Simulation summary

formula, symmetry, theory, remark, magnetic moment per atom [Bohr magnetons per atom]
YTi7Si8O28, C2, HSE06, -, 0.02
lanthanum germanide La4Ge7, C222_1, r²SCAN, -, 0.00
Cr-Ni-In compound CrNi6In, P4/mmm, r²SCAN, the magnetic order is undecided, 0.17
cesium barium chloride Cs4BaCl6, R-3c, r²SCAN, -, 0.00
Ta7Nb8TlC16, P-1, r²SCAN, -, 0.00
GdPtGa2, Cmcm, r²SCAN, the magnetic order is undecided, 1.81
YScMn3FeGe4, Pmm2, r²SCAN, -, 0.57
lanthanum nickel germanide LaNi5Ge3, Cmcm, PBEsol, -, 0.00
barium strontium oxide BaSrO2, R-3m, r²SCAN, -, 0.00
cesium silver bismuth fluoride Cs2AgBiF6, Fm-3m, optB86b-vdW, -, 0.00
calcium zinc scandium selenide Ca7ZnSc16Se32, C2/m, HSEsol, -, 0.00
yttrium titanium niobium carbide YTi7Nb8C16, P-1, PBEsol, -, 0.00
rhombohedral LaOF, R-3m, r²SCAN, -, 0.00
(NO2)8Tc(AsF6)7F6, P1, r²SCAN+rVV10, the magnetic order is undecided, 0.03
sodium uranium sulfide Na4US5, I4/m, r²SCAN, -, 0.00
Cr47SiC48, P-62m, PBEsol, -, 0.00
zirconium vanadium carbide ZrV2C, Cmmm, r²SCAN+rVV10, the magnetic order is undecided, 0.00
BaSrMgSi2O7, P21, r²SCAN, -, 0.00
Mg3CdS4, P-43m, r²SCAN+rVV10, -, 0.00
Cd2SeS, P3m1, HSE06, -, 0.00
Sc4SbS3, C2/m, r²SCAN+rVV10, -, 0.00
ScGeSe, P4/nmm, r²SCAN, -, 0.00
magnesium zinc oxide Mg2ZnO3, Cmc2_1, r²SCAN+rVV10, -, 0.00
lithium iron chromium oxide Li2FeCrO4, C2/m, r²SCAN+U, the magnetic order is undecided, 0.25
Be15HgGe16P32, P-4, HSE06, -, 0.00
Al8As7N, F-43m, r²SCAN+rVV10, -, 0.00
mu-Mo6Fe7, -, PBEsol, the magnetic order is undecided, 0.25
rubidium molybdenum fluoride Rb2MoF8, Pnma, r²SCAN+rVV10, -, 0.00
nickel chromium selenide Ni2CrSe4, Imma, r²SCAN, -, 0.34
Ca2V2O7 (calcium pyrovanadate), P-1, HSE06, -, 0.00
Cu2VO3(PO4), Cc, r²SCAN+U+rVV10, -, 0.00
Ir-Zn compound IrZn3, I4/mmm, r²SCAN, -, 0.00